Computed values

## Mn3Rh2Pt (P-3m1)
r²SCAN results
bulk modulus: 183 GPa